crystal; symmetry; system; theory; remark; result
α-quartz SiO2; P3221; N on O's site next to interstitial F, net spin 1 μB at charge +1 and 0 μB at charge 0; HSE06; such barriers missed their lab check, and real ones can be far lower; activation barrier for capture of a hole at charge 0, Marcus model 0.01 eV
monoclinic HfO2; P21/c; Sn on Hf's site next to interstitial H, net spin 1 μB at charge 0 and 0 μB at charge -1, in a metastable form at charge -1; DD-r2SCAN; "one charge is never the lowest (negative U); the host also self-traps holes; such barriers missed their lab check, and real ones can be far lower"; activation barrier for capture of a hole at charge -1, Marcus model 2.31 eV
alpha-Al2O3; -; arsenic on the oxygen site (AsO), total spin moment of 0 μB in the +3 charge state and 1 μB in the +2 charge state, with a metastable structure in the +3 charge state; DD-r2SCAN; "it has rearranged away from the named sites; one charge is never the lowest (negative U); such barriers missed their lab check, and real ones can be far lower"; "Marcus barrier height for electron trapping at the defect with charge +3 1.60 eV; classical hole-capture energy barrier from the crossing of the configuration-coordinate curves, initial charge +2 0.84 eV; activation barrier for capture of a hole at charge +2, Marcus model 0.30 eV"
diamond cubic Si; -; tin-fluorine pair (Sn_Si–F_i), total spin moment of 1 μB in the 0 charge state and 0 μB in the -1 charge state, with a metastable structure in the 0 charge state; DD-r2SCAN; "one charge is never the lowest (negative U); such barriers missed their lab check, and real ones can be far lower"; "Marcus barrier height for electron trapping at the defect with charge 0 0.78 eV; activation barrier for capture of a hole at charge -1, Marcus model 0.02 eV"